DFT results

one adsorbed Al atom on an Ir(100) substrate / r²SCAN+rVV10 / energy change for site exchange with a surface atom 0.974 eV
single W adatom on the Al(111) surface whose outermost layer is one-quarter Ge / r²SCAN+rVV10 (remark: the adatom is metastable, as it's lower once it enters or rearranges the surface; functionals disagree on its spin; the added element's arrangement is assumed) / energy change for site exchange with a surface atom -3.793 eV
one adsorbed Ge atom on an Mo(211) substrate / r²SCAN+rVV10 (remark: the slab's magnetism may be an artefact) / energy change for site exchange with a surface atom 0.865 eV
one adsorbed Fe atom on an Ni(100) substrate / RPBE / energy change for site exchange with a surface atom -0.106 eV
one adsorbed Re atom on an Au(100) substrate / r²SCAN+rVV10 (remark: the adatom is metastable, as it's lower once it enters or rearranges the surface) / energy change for site exchange with a surface atom -0.628 eV
a single W adatom on Ta(100) / r²SCAN+rVV10 / energy change for site exchange with a surface atom 0.516 eV